We ran LDA on Al2In2AsBi3 (Pmm2) and found that its bulk modulus B0 is 47 GPa. We ran r²SCAN on TiVRu2 (P4/mmm) and found that its bulk modulus B0 is 251 GPa. We ran GGA-PBEsol on Co2P2SeS (P21) and found that its bulk modulus B0 is 168 GPa. When Sn3Ge2Si7 (Cm) is calculated with PET-OMat-S (machine-learned potential), the bulk modulus B0 is 63 GPa. We ran PET-OMat-S (machine-learned potential) on ZnHg3TeSe3 (Cm) and found that its bulk modulus B0 is 42 GPa. When Cu2MnSiSe4 (I-42m) is calculated with LDA, the bulk modulus B0 is 78 GPa. We ran PET-OMAD-S (machine-learned potential) on Ga4S4TeSe (Imm2) and found that its bulk modulus B0 is 27 GPa. When In6Te3SeS2 (P1) is calculated with SevenNet-l3i5+D3(BJ) (machine-learned potential), the bulk modulus B0 is 22 GPa. We ran GGA-PBEsol on Cu3AlS4 (I-42m) and found that its bulk modulus B0 is 93 GPa. We ran SevenNet-0 (machine-learned potential) on SrInGe (C2/m) and found that its bulk modulus B0 is 34 GPa. We ran GGA-PBEsol on BaTaN2 (R-3m) and found that its bulk modulus B0 is 181 GPa. When TaCu2Al3 (P4/mmm) is calculated with GGA-PBEsol, the bulk modulus B0 is 144 GPa. When CsKMg2SbAs (Imm2) is calculated with PET-OMat-S+D3(BJ) (machine-learned potential), the bulk modulus B0 is 23 GPa. When La2ZnHgHf2As6 (Pm) is calculated with GGA-PBEsol, the bulk modulus B0 is 71 GPa. We ran GGA-PBEsol on In4AsBi3 (P-43m) and found that its bulk modulus B0 is 39 GPa. When Pb4SSe2Te (Cmmm) is calculated with r²SCAN, the bulk modulus B0 is 50 GPa. We ran GGA-PBEsol on Rb3BrI2 (P-3m1) and found that its bulk modulus B0 is 12 GPa. We ran GGA-PBEsol on Mg3Ru2Ag (P4/mmm) and found that its bulk modulus B0 is 91 GPa. We ran GGA-PBEsol on CoNi5 (P4/mmm) and found that its bulk modulus B0 is 234 GPa. We ran PET-OMat-S (machine-learned potential) on SrZrPt2 (P4/mmm) and found that its bulk modulus B0 is 85 GPa. When K2TiH6 (P-62m) is calculated with WC, the bulk modulus B0 is 41 GPa. We ran MACE-MPA-0 (machine-learned potential) on Y3Tl3S3TeSe2 (Cm) and found that its bulk modulus B0 is 31 GPa. We ran SevenNet-l3i5 (machine-learned potential) on Rb2PdF6 (P-3m1) and found that its bulk modulus B0 is 20 GPa. We ran PET-OMat-S (machine-learned potential) on Sn7S2Se2Te3 (R-3m) and found that its bulk modulus B0 is 46 GPa. We ran HSE on Ti2Ir (I4/mmm) and found that its bulk modulus B0 is 206 GPa. When YVSe4 (I41/amd) is calculated with GGA-PBEsol, the bulk modulus B0 is 51 GPa. We ran PET-OMat-S (machine-learned potential) on CoPtAl2 (P21) and found that its bulk modulus B0 is 165 GPa. When RbInO2 (R3m) is calculated with GGA-PBEsol, the bulk modulus B0 is 92 GPa. We ran PET-MAD-S 1.6+D3(BJ) (machine-learned potential) on In3GaSb4 (Amm2) and found that its bulk modulus B0 is 45 GPa. When In2GaAl3As4Sb2 (Cm) is calculated with GGA-PBEsol, the bulk modulus B0 is 58 GPa. We ran r²SCAN on MgNb2O6 (C2/m) and found that its bulk modulus B0 is 116 GPa. We ran GGA-PBEsol on VMo2Mn (F-43m) and found that its bulk modulus B0 is 264 GPa.